PET-OMat-S+D3(BJ) (machine-learned potential) predicts that Al2AsSb (R3m) (under +1.5% shear between [1-100] and [0001]) has a lowest optical phonon at the zone centre (negative if imaginary) of 53.05 cm⁻¹.

DFT-LDA gives SnMoS4 (P-6m2) a lowest optical phonon at the zone centre (negative if imaginary) of 37.38 cm⁻¹.